Relaxed structures from a DFT study of the reaction IrF6* → IrF5* + F* on Ir(211) precovered with 11.0 F per nm²

They can include metastable forms and reference structures, such as a clean host or a free molecule. Learned potentials proposed many of the starting structures, and made any amorphous part.

A slab (F12Ir72), relaxed in rev-vdW-DF2 with the first 36 atoms held:
84
Lattice="10.5678 0 0 -2.1136 10.3543 0 0 0 25" pbc="T T F"
Ir 9.511 0.863 6
Ir 7.397 2.589 6
Ir 5.284 4.314 6
Ir 3.17 6.04 6
Ir 1.057 7.766 6
Ir -1.057 9.492 6
Ir 3.523 0 6.788
Ir 1.409 1.726 6.788
Ir -0.705 3.451 6.788
Ir 7.75 5.177 6.788
Ir 5.636 6.903 6.788
Ir 3.523 8.629 6.788
Ir 5.988 0.863 7.575
Ir 3.875 2.589 7.575
Ir 1.761 4.314 7.575
Ir -0.352 6.04 7.575
Ir 8.102 7.766 7.575
Ir 5.988 9.492 7.575
Ir 0 0 8.363
Ir 8.454 1.726 8.363
Ir 6.341 3.451 8.363
Ir 4.227 5.177 8.363
Ir 2.114 6.903 8.363
Ir 0 8.629 8.363
Ir 2.466 0.863 9.151
Ir 0.352 2.589 9.151
Ir 8.806 4.314 9.151
Ir 6.693 6.04 9.151
Ir 4.579 7.766 9.151
Ir 2.466 9.492 9.151
Ir 7.045 0 9.938
Ir 4.932 1.726 9.938
Ir 2.818 3.451 9.938
Ir 0.705 5.177 9.938
Ir -1.409 6.903 9.938
Ir 7.045 8.629 9.938
Ir 9.496 0.843 10.738
Ir 7.373 2.567 10.737
Ir 5.266 4.295 10.746
Ir 3.167 6.011 10.728
Ir 1.05 7.753 10.685
Ir -1.086 9.482 10.725
Ir 9.851 3.433 11.442
Ir 1.408 1.691 11.486
Ir 7.715 5.176 11.478
Ir 5.615 6.888 11.525
Ir 3.523 8.605 11.477
Ir 1.383 10.335 11.483
Ir 5.984 0.861 12.302
Ir 3.859 2.562 12.317
Ir 1.781 4.317 12.264
Ir -0.339 6.066 12.255
Ir 8.1 7.754 12.301
Ir 5.963 9.473 12.312
Ir 0.013 0.03 13.109
Ir 8.481 1.778 13.095
Ir 6.384 3.481 13.096
Ir 4.259 5.207 13.11
Ir 2.106 6.92 13.069
Ir 0 8.615 13.052
Ir 2.479 0.843 13.822
Ir 0.35 2.632 13.754
Ir 8.86 4.347 13.757
Ir 6.754 6.067 13.817
Ir 4.55 7.803 13.826
Ir 2.464 9.489 13.766
Ir 0.674 5.152 14.488
Ir 4.838 1.617 14.586
Ir 2.68 3.374 14.58
Ir -1.342 6.88 14.564
Ir 7.021 8.57 14.576
Ir 4.85 10.289 14.584
F 8.247 1.518 15.19
F 6.159 3.143 15.162
F 4.028 4.856 15.169
F 8.181 10.191 15.203
F 2.165 0.282 15.644
F 4.075 7.371 15.644
F 6.54 5.619 15.678
F -0.98 7.246 16.382
F 6.793 8.239 16.421
F 4.646 10.019 16.446
F 4.597 1.404 16.453
F 2.338 3.205 16.454
